rev-vdW-DF2//r2SCAN+rVV10 gives XeF2 adsorbed on dried amorphous SiO2, with strained, exposed Si and 1.4 free OH per nm² (coverage 0.69 per nm², reacted: split into XeF (on O) and F (on Si), 1 Xe-F bond opened) (remark: the same calculation in r2SCAN+rVV10 missed its lab check; one small patch, and a learned potential made the glass; the surface is metastable, as it has a lower form; other products may be lower) a ΔE_ads, reactive, from the gas phase (exothermic < 0) of -2.98 eV. r2SCAN+rVV10 gives Hf(NMe2)4 adsorbed on bare rutile TiO2(110) (coverage 0.87 per nm², reacted: split into HfC6H18N3 (on O and Ti) and C2H6N (on Ti), 1 Hf-N bond opened) (remark: not checked against measurements; depends on the slab's thickness; other products may be lower) a ΔE_ads, reactive, from the gas phase (exothermic < 0) of -4.21 eV. HSE06-D3//r2SCAN+rVV10 predicts that 2,2,6,6-tetramethyl-3,5-heptanedione (enol) adsorbed on Si(100)-(2×1), with one H on each dimer atom (coverage 0.42 per nm², reacted: C11H21O2 (with H from the surface, on Si)) (remark: not checked against measurements; other products may be lower) has a ΔE_ads, reactive, from the gas phase (exothermic < 0) of -1.45 eV. rev-vdW-DF2//r2SCAN+rVV10 gives hexafluoroacetylacetone (enol) adsorbed on AlN(0001), with NH2 on three in four of the top Al atoms and NH3 on the rest (coverage 1.00 per nm², reacted: split into C5HO2F6 (unbound) and H (on N), 1 O-H bond opened) (remark: not checked against measurements; the slab has an unscreened polarization field; other products may be lower) a ΔE_ads, reactive, from the gas phase (exothermic < 0) of -1.18 eV. r2SCAN+rVV10 predicts that PCl₃ on θ = 0.25 ML O (hcp hollows, 2×2) on Ru(0001) (coverage 0.99 per nm², reacted: split into PCl (on O and Ru) and 2 × Cl (on Ru), 2 P-Cl bonds opened) (remark: not checked against measurements; other products may be lower) has a ΔE_ads, reactive, from the gas phase (exothermic < 0) of -4.30 eV. r2SCAN+rVV10 gives SiMeCl3 adsorbed on amorphous Al2O3 with 7.2 OH per nm² (coverage 0.90 per nm², reacted: split into SiCH3Cl2 (on O) and Cl (unbound), 1 Si-Cl bond opened) (remark: not checked against measurements; one small patch, and a learned potential made the glass; the surface is metastable, as it has a lower form; other products may be lower) a ΔE_ads, reactive, from the gas phase (exothermic < 0) of -1.89 eV. HSE06-D3//r2SCAN+rVV10 predicts that SiCl₂ adsorbed on a β-Si₃N₄(0001) surface terminated with 6.0 NH₂ nm⁻² and 6.0 NH nm⁻² (coverage 0.67 per nm², reacted: SiNH2Cl2 (with NH2 from the surface, on Si)) (remark: not checked against measurements; other products may be lower) has a ΔE_ads, reactive, from the gas phase (exothermic < 0) of -2.08 eV. ωB97M-V//r2SCAN+rVV10 predicts that InMe3 adsorbed on chlorinated monoclinic HfO2(-111), with 2.3 terminal Cl and 6.9 bridging Cl per nm² (coverage 0.76 per nm², reacted: split into InCH3 (unbound) and C2H6 (unbound), 2 In-C bonds opened and 1 C-C bond formed) (remark: not checked against measurements; other products may be lower) has a ΔE_ads, reactive, from the gas phase (exothermic < 0) of -0.69 eV. RPBE-D3//r2SCAN+rVV10 predicts that AlCl3 adsorbed on hydroxylated wurtzite ZnO(0001), with 5.6 bridging OH per nm² (coverage 0.92 per nm², reacted: split into AlCl2 (on O and Zn) and Cl (on Zn), 1 Al-Cl bond opened) (remark: not checked against measurements; the slab has an unscreened polarization field; counts from the monomer, though the vapour can be largely dimers; other products may be lower) has a ΔE_ads, reactive, from the gas phase (exothermic < 0) of -4.62 eV. vdW-DF2 gives SiCl₄ on θ = 0.5 ML O (threefold hollows, 2×1) on Mo(110) (coverage 0.89 per nm², reacted: split into SiCl3 (on O) and Cl (on Mo), 1 Si-Cl bond opened) (remark: not checked against measurements; other products may be lower) a ΔE_ads, reactive, from the gas phase (exothermic < 0) of -1.47 eV. r2SCAN+rVV10 predicts that HBr on unpassivated RuAl(110) (coverage 1.00 per nm², reacted: split into Br (on Al and Ru) and H (on Ru), 1 Br-H bond opened) (remark: this method missed its lab check; other products may be lower) has a ΔE_ads, reactive, from the gas phase (exothermic < 0) of -2.71 eV. rev-vdW-DF2 predicts that SiHMe3 adsorbed on bare cubic TaN(100), distorted (coverage 0.65 per nm², reacted: split into SiC3H9 (on N) and H (on Ta), 1 Si-H bond opened) (remark: the same calculation in r2SCAN+rVV10 missed its lab check; the thin slab distorts; the surface is metastable, as it has a lower form; other products may be lower) has a ΔE_ads, reactive, from the gas phase (exothermic < 0) of -1.05 eV. rev-vdW-DF2//r2SCAN+rVV10 predicts that acetic acid adsorbed on bare β-Ga2O3(010) (coverage 0.73 per nm², reacted: split into C2H3O2 (on Ga) and H (on O), 1 O-H bond opened) (remark: the surface is metastable, as it has a lower form; other products may be lower) has a ΔE_ads, reactive, from the gas phase (exothermic < 0) of -2.94 eV.